{"formula": "NaAlNb(PO4)3", "sg": "#161", "xc": "r2SCAN", "Vzz at the P nucleus [×10²¹ V/m²]": -3.57, "EFG asymmetry parameter η at the P site": 0.51}
{"formula": "Y5Ge2B8", "sg": "#127", "xc": "r2SCAN", "remark": "metallic, and in good metals electrons carry most of the heat", "Pugh ratio (K/G)": 1.23, "P-wave velocity VP [km/s]": 7.11, "transverse elastic wave velocity vt [km/s]": 4.44, "mean sound velocity vm [km/s]": 4.90, "Debye temp. [K]": 600, "minimum lattice contribution to the thermal conductivity [W/mK]": 1.5}
{"formula": "scandium chromium boride (Sc2CrB6)", "sg": "#55", "xc": "r2SCAN", "NN B–B separation [Å]": 1.71, "shortest Cr–B distance [Å]": 2.24, "shortest Sc–B distance [Å]": 2.45}
{"formula": "nickel indium antimonide (Ni4InSb12)", "sg": "#204", "xc": "r2SCAN", "V/N [Å³ per atom]": 23.3}
{"formula": "Ag-Au-Sn compound Ag6Au3Sn", "sg": "#11", "xc": "r2SCAN", "average Bader volume of Ag [Å³]": 16.8, "average Bader volume of Au [Å³]": 19.5, "average Bader volume of Sn [Å³]": 20.7}
{"formula": "Ti-Ga compound Ti7Ga2", "sg": "#164", "xc": "r2SCAN", "formation energy from the elements [eV/atom]": -0.26}
{"formula": "calcium copper silicide (CaCuSi)", "sg": "#187", "xc": "r2SCAN", "Vzz at the Ca nucleus [×10²¹ V/m²]": -1.43, "EFG asymmetry parameter η at the Ca site": 0.00, "magnitude of CQ(Ca) [MHz]": 1.41, "highest zero-field quadrupole resonance frequency of the Ca nuclei [MHz]": 0.303, "Vzz at the Cu nucleus [×10²¹ V/m²]": 5.76, "EFG asymmetry parameter η at the Cu site": 0.00}
{"formula": "Rb2TcBr5Cl", "sg": "#107", "xc": "r²SCAN+rVV10", "rubidium 4p occupation number per atom": 6.0, "barycentre of the filled part of the Rb 4p band referenced to the valence band edge Ev [eV]": -9.31, "technetium 4d occupation number per atom": 5.3, "barycentre of the filled part of the Tc 4d band referenced to the valence band edge Ev [eV]": -2.66, "bromine 4p occupation number per atom": 5.4, "barycentre of the filled part of the Br 4p band referenced to the valence band edge Ev [eV]": -1.62}